Compound & Symmetry & Method & Result \\
\hline
RuSc₂Ca & #123 & DFT (r2SCAN) & zz component of the Ca electric-field-gradient tensor in its principal axis system -2.34 ×10²¹ V/m²; calcium electric field gradient (EFG) asymmetry parameter 0.00; absolute value of the nuclear quadrupole coupling constant of calcium 2.31 MHz; highest-frequency Ca NQR line 0.494 MHz; zz component of the Sc electric-field-gradient tensor in its principal axis system 0.70 ×10²¹ V/m²; scandium electric field gradient (EFG) asymmetry parameter 0.00 \\
Rh₂TiP₁₂ & #15 & DFT (r2SCAN) & zz component of the Ti electric-field-gradient tensor in its principal axis system -1.79 ×10²¹ V/m²; titanium electric field gradient (EFG) asymmetry parameter 0.49; absolute value of the nuclear quadrupole coupling constant of titanium 10.7 MHz; highest-frequency Ti NQR line 2.23 MHz; zz component of the Rh electric-field-gradient tensor in its principal axis system 4.16 ×10²¹ V/m²; rhodium electric field gradient (EFG) asymmetry parameter 0.94 \\
PdAgAsO₆ & #163 & DFT (r2SCAN) & zz component of the O electric-field-gradient tensor in its principal axis system -14.4 ×10²¹ V/m²; oxygen electric field gradient (EFG) asymmetry parameter 0.10; absolute value of the nuclear quadrupole coupling constant of oxygen 8.94 MHz; highest-frequency O NQR line 2.68 MHz \\
NbCoLaCaO₆ & #7 & r2SCAN+U & zz component of the Ca electric-field-gradient tensor in its principal axis system -2.17 ×10²¹ V/m²; calcium electric field gradient (EFG) asymmetry parameter 0.25; absolute value of the nuclear quadrupole coupling constant of calcium 2.15 MHz; highest-frequency Ca NQR line 0.457 MHz; zz component of the La electric-field-gradient tensor in its principal axis system -10.9 ×10²¹ V/m²; lanthanum electric field gradient (EFG) asymmetry parameter 0.24 \\
BaNa₆O₄ & #137 & DFT (r2SCAN) & zz component of the Ba electric-field-gradient tensor in its principal axis system 5.47 ×10²¹ V/m²; barium electric field gradient (EFG) asymmetry parameter 0.00; absolute value of the nuclear quadrupole coupling constant of barium 31.2 MHz; highest-frequency Ba NQR line 15.6 MHz; zz component of the O electric-field-gradient tensor in its principal axis system -3.04 ×10²¹ V/m²; oxygen electric field gradient (EFG) asymmetry parameter 0.39 \\
TlLu2CuS4 & Cmcm & DFT (r2SCAN) & zz component of the Tl electric-field-gradient tensor in its principal axis system 6.95 ×10²¹ V/m²; thallium electric field gradient (EFG) asymmetry parameter 0.37; zz component of the Lu electric-field-gradient tensor in its principal axis system 2.42 ×10²¹ V/m²; lutetium electric field gradient (EFG) asymmetry parameter 0.60; absolute value of the nuclear quadrupole coupling constant of lutetium 204 MHz; highest-frequency Lu NQR line 42.1 MHz \\
BiSn₂Ga & #123 & r2SCAN+rVV10 & zz component of the Bi electric-field-gradient tensor in its principal axis system 10.9 ×10²¹ V/m²; bismuth electric field gradient (EFG) asymmetry parameter 0.00; absolute value of the nuclear quadrupole coupling constant of bismuth 111 MHz; highest-frequency Bi NQR line 18.6 MHz \\
Cu₄PtNi₄ & #139 & DFT (r2SCAN) & zz component of the Ni electric-field-gradient tensor in its principal axis system 1.56 ×10²¹ V/m²; nickel electric field gradient (EFG) asymmetry parameter 0.90; absolute value of the nuclear quadrupole coupling constant of nickel 6.12 MHz; highest-frequency Ni NQR line 3.45 MHz; zz component of the Cu electric-field-gradient tensor in its principal axis system 0.61 ×10²¹ V/m²; copper electric field gradient (EFG) asymmetry parameter 0.72 \\
FeB-type CuYb & - & DFT (r2SCAN) & zz component of the Cu electric-field-gradient tensor in its principal axis system 3.28 ×10²¹ V/m²; copper electric field gradient (EFG) asymmetry parameter 0.92; absolute value of the nuclear quadrupole coupling constant of copper 17.4 MHz; highest-frequency Cu NQR line 9.88 MHz \\
Ag₃GeS₄ & #121 & DFT (r2SCAN) & zz component of the Ge electric-field-gradient tensor in its principal axis system 0.06 ×10²¹ V/m²; germanium electric field gradient (EFG) asymmetry parameter 0.00; absolute value of the nuclear quadrupole coupling constant of germanium 0.308 MHz; highest-frequency Ge NQR line 0.051 MHz; zz component of the S electric-field-gradient tensor in its principal axis system 11.8 ×10²¹ V/m²; sulfur electric field gradient (EFG) asymmetry parameter 0.04 \\
MgY₂LaN & #123 & DFT (r2SCAN) & zz component of the Mg electric-field-gradient tensor in its principal axis system -0.42 ×10²¹ V/m²; magnesium electric field gradient (EFG) asymmetry parameter 0.00; absolute value of the nuclear quadrupole coupling constant of magnesium 2.03 MHz; highest-frequency Mg NQR line 0.610 MHz; zz component of the N electric-field-gradient tensor in its principal axis system -0.87 ×10²¹ V/m²; nitrogen electric field gradient (EFG) asymmetry parameter 0.00 \\
TaLiO₃ & #62 & DFT (r2SCAN) & zz component of the Li electric-field-gradient tensor in its principal axis system 0.146 ×10²¹ V/m²; lithium electric field gradient (EFG) asymmetry parameter 0.91; absolute value of the nuclear quadrupole coupling constant of lithium 0.141 MHz; highest-frequency Li NQR line 0.080 MHz; zz component of the Ta electric-field-gradient tensor in its principal axis system 3.14 ×10²¹ V/m²; tantalum electric field gradient (EFG) asymmetry parameter 0.54 \\
RbNaLi6Si2O8 & C2/m & DFT (r2SCAN) & zz component of the Rb electric-field-gradient tensor in its principal axis system 2.42 ×10²¹ V/m²; rubidium electric field gradient (EFG) asymmetry parameter 0.45; absolute value of the nuclear quadrupole coupling constant of rubidium 7.80 MHz; highest-frequency Rb NQR line 4.03 MHz; zz component of the Na electric-field-gradient tensor in its principal axis system -0.23 ×10²¹ V/m²; sodium electric field gradient (EFG) asymmetry parameter 0.14 \\
Na₆TeO₆ & #148 & DFT (r2SCAN) & zz component of the O electric-field-gradient tensor in its principal axis system 11.9 ×10²¹ V/m²; oxygen electric field gradient (EFG) asymmetry parameter 0.10; absolute value of the nuclear quadrupole coupling constant of oxygen 7.39 MHz; highest-frequency O NQR line 2.21 MHz \\
IrGdSi & #62 & DFT (r2SCAN) & zz component of the Gd electric-field-gradient tensor in its principal axis system 6.88 ×10²¹ V/m²; gadolinium electric field gradient (EFG) asymmetry parameter 0.89; absolute value of the nuclear quadrupole coupling constant of gadolinium 211 MHz; highest-frequency Gd NQR line 119 MHz; zz component of the Si electric-field-gradient tensor in its principal axis system 1.93 ×10²¹ V/m²; silicon electric field gradient (EFG) asymmetry parameter 0.47 \\
cubic Laves phase Ni₂Ca & - & DFT (r2SCAN) & zz component of the Ca electric-field-gradient tensor in its principal axis system 0.00 ×10²¹ V/m²; zz component of the Ni electric-field-gradient tensor in its principal axis system -2.06 ×10²¹ V/m²; nickel electric field gradient (EFG) asymmetry parameter 0.00; absolute value of the nuclear quadrupole coupling constant of nickel 8.08 MHz; highest-frequency Ni NQR line 4.04 MHz \\